Crystal  Symmetry  System  Functional  Average DOS within approximately ±0.2 eV of the Fermi level [states/eV per atom]
TiMoSi2C4  P3m1, no. 156  at a pressure of 8 GPa  DFT (PBEsol)  0.271